DFT results

r²SCAN+rVV10 predicts that a surface O atom (bonded to 3 Al; accepting an H bond from O; 2.9 Å below the adsorbate-free surface's top heavy atom) beside intact adsorbed InMe3 on amorphous Al2O3 with 7.2 OH per nm² (coverage 0.90 per nm²) (remark: one small patch, and a learned potential made the glass; the surface is metastable, as it has a lower form; at best metastable, as a reacted form is lower; a bond of the surface opens) has a minimum bond distance r_min(O–Al) of 1.80 angstrom, a d_max(O–Al) of 1.94 angstrom and a H···acceptor distance of the hydrogen bond accepted from O of 1.59 angstrom.